First-principles data

HfNiP [P6̄m2], Cu_Ni defect, 1 in 12 by MS1 (remark: doubtful: it includes the strain energy of another functional's geometry) => substitution energy 0.89 eV
ZrFeNi₄ [F4̄3m], Cu_Ni defect, 1 in 16 by HSE06 (remark: doubtful: it includes the strain energy of another functional's geometry) => substitution energy 0.18 eV
Ti5Si [Cmmm], Mo substituting for Ti (site 1 of 3), 1 in 30 by HSE06 => substitution energy 0.60 eV
MoAl₅ [R3̄c], Si_Al defect (next to 9 Al and 3 Mo), 1 in 40 by r²SCAN+SOC (remark: doubtful: it includes the strain energy of another functional's geometry) => substitution energy 0.75 eV
Au₂Cu₂Sn [I4mm], Pd_Au defect (10-fold site), 1 in 10 by r2SCAN => substitution energy -0.34 eV
Pt₂In₃ [P3̄m1], Sn_In defect (11-fold site), 1 in 18 by r2SCAN => substitution energy 0.43 eV
CaV2O4 [Cmcm], Ti substituting for V, 1 in 12 by PBEsol (remark: doubtful: the cells may be in different spin or electronic states, so their differences needn't come from the stated change) => substitution energy -1.82 eV
ZrSnS₃Se [C2/m], Pb_Sn defect (next to 4 S and 2 Se), 1 in 4 by vdW-DF-cx (remark: doubtful: it includes the strain energy of another functional's geometry) => substitution energy 1.09 eV